Calculated properties

According to r2SCAN + spin-orbit coupling, mobile holes (h⁺) in BaC2S2O6F6 (space group C2/c) (remark: The holes are so heavy that they may hop rather than move in bands, which the calculation assumes) has a Seebeck coefficient at 600 K and a carrier concentration of 1e+18 cm⁻³ of 805 μV K⁻¹, a Seebeck coefficient at 600 K and a carrier concentration of 1e+19 cm⁻³ of 606 μV K⁻¹, a Seebeck coefficient at 600 K and a carrier concentration of 1e+20 cm⁻³ of 408 μV K⁻¹ and a Seebeck coefficient at 600 K and a carrier concentration of 1e+21 cm⁻³ of 206 μV K⁻¹. At the r2SCAN + spin-orbit coupling level, mobile holes (h⁺) in WMg2SrN4 (space group Pmn2_1) shows a Seebeck coefficient at 600 K and a carrier concentration of 1e+18 cm⁻³ of 785 μV K⁻¹, a Seebeck coefficient at 600 K and a carrier concentration of 1e+19 cm⁻³ of 587 μV K⁻¹, a Seebeck coefficient at 600 K and a carrier concentration of 1e+20 cm⁻³ of 390 μV K⁻¹ and a Seebeck coefficient at 600 K and a carrier concentration of 1e+21 cm⁻³ of 201 μV K⁻¹. According to HSE06 + spin-orbit coupling, CB electrons in ScBiSe3 (space group R3m) has a Seebeck coefficient at 600 K and a carrier concentration of 1e+18 cm⁻³ of -472 μV K⁻¹, a Seebeck coefficient at 600 K and a carrier concentration of 1e+19 cm⁻³ of -283 μV K⁻¹ and a Seebeck coefficient at 600 K and a carrier concentration of 1e+20 cm⁻³ of -127 μV K⁻¹. According to r2SCAN + spin-orbit coupling, CB electrons in Cd2MgTe3 (space group Cc) has a Seebeck coefficient at 600 K and a carrier concentration of 1e+18 cm⁻³ of -334 μV K⁻¹, a Seebeck coefficient at 600 K and a carrier concentration of 1e+19 cm⁻³ of -155 μV K⁻¹ and a Seebeck coefficient at 600 K and a carrier concentration of 1e+20 cm⁻³ of -49 μV K⁻¹. According to r2SCAN + spin-orbit coupling, electrons in chalcopyrite CuAlSe2 (space group I-42d) has a Seebeck coefficient at 600 K and a carrier concentration of 1e+18 cm⁻³ of -348 μV K⁻¹, a Seebeck coefficient at 600 K and a carrier concentration of 1e+19 cm⁻³ of -165 μV K⁻¹ and a Seebeck coefficient at 600 K and a carrier concentration of 1e+20 cm⁻³ of -55 μV K⁻¹. According to r2SCAN + spin-orbit coupling, mobile holes (h⁺) in GaSc2F9 (space group P-3m1) has a Seebeck coefficient at 600 K and a carrier concentration of 1e+18 cm⁻³ of 868 μV K⁻¹, a Seebeck coefficient at 600 K and a carrier concentration of 1e+19 cm⁻³ of 669 μV K⁻¹, a Seebeck coefficient at 600 K and a carrier concentration of 1e+20 cm⁻³ of 471 μV K⁻¹ and a Seebeck coefficient at 600 K and a carrier concentration of 1e+21 cm⁻³ of 272 μV K⁻¹. At the r2SCAN + spin-orbit coupling level, mobile holes (h⁺) in Ag2Ba2SbP (space group P-6m2) (remark: The undoped crystal's own electrons and holes change the coefficient by 10 μV/K or more up to 10¹⁸ per cm³ at 300 K, up to 10¹⁹ at 600 K and up to 10²⁰ at 900 K, and the second set's often at heavier doping and lower temperature too. Those values hang on the gap, and on giving electrons and holes the same relaxation time. r2SCAN usually makes a gap too narrow. HSE06 gives these bands a gap of 0.38 eV) shows a Seebeck coefficient at 600 K and a carrier concentration of 1e+18 cm⁻³ of 21 μV K⁻¹, a Seebeck coefficient at 600 K and a carrier concentration of 1e+19 cm⁻³ of 107 μV K⁻¹ and a Seebeck coefficient at 600 K and a carrier concentration of 1e+20 cm⁻³ of 106 μV K⁻¹. According to HSE06 + spin-orbit coupling, CB electrons in Ir2NbScSb2 (space group Pmn2_1) has a Seebeck coefficient at 600 K and a carrier concentration of 1e+18 cm⁻³ of -577 μV K⁻¹, a Seebeck coefficient at 600 K and a carrier concentration of 1e+19 cm⁻³ of -382 μV K⁻¹, a Seebeck coefficient at 600 K and a carrier concentration of 1e+20 cm⁻³ of -202 μV K⁻¹ and a Seebeck coefficient at 600 K and a carrier concentration of 1e+21 cm⁻³ of -60 μV K⁻¹.